[HSE06] Ni2Ga2Ge [#164]: near-Fermi-level density of states (DOS, window half-width ≈ 0.2 eV) = 0.195 states/eV per atom
[MS-B86bl] SrN2 [I4/mmm]: near-Fermi-level density of states (DOS, window half-width ≈ 0.2 eV) = 0.522 states/eV per atom, ⟨vF⟩ = 4.997 10⁵ m/s
[PBEsol] MnP-type PtSi, uniaxial strain ∥ [001]: -2%: near-Fermi-level density of states (DOS, window half-width ≈ 0.2 eV) = 0.223 states/eV per atom, strain energy Es = 3.908 meV per atom, uniaxial stress σ (positive in tension) = -4.180 GPa
[r²SCAN] ZrTaV2Ge2 [#99]: near-Fermi-level density of states (DOS, window half-width ≈ 0.2 eV) = 0.379 states/eV per atom, isotropically averaged Drude plasma energy = 3.427 eV, Drude ħω_p (ab-plane component) = 3.853 eV, unscreened plasma frequency along c = 2.353 eV, orientation-averaged ρλ product = 19.07 10⁻¹⁶ Ω m², (ρλ)_ab = 15.35 10⁻¹⁶ Ω m²